Simulation summary

Within DFT (LDA), rosiaite-type NiSb2O6 in P-31m (at 1.5 GPa) is found to have a magnetic moment per atom of 0.22 μ_B/atom. Within DFT-r2SCAN, SmKO2 in R-3m (+2.25% strain applied along the [11-20] axis) is found to have a magnetic moment per atom of 1.25 μ_B/atom. Fe3O4 in Cmcm (at 10 GPa) was studied in DFT-PBEsol (remark: not the ground state), where its magnetic moment per atom equals 1.23 μ_B/atom. In the lab, Fe3O4 (magnetite) at ambient pressure shows a saturation moment per atom of 0.6 μB (extrapolated to 0 K). NiGaSn2O6 in R3 was studied in TM, where its magnetic moment per atom equals 0.16 μ_B/atom.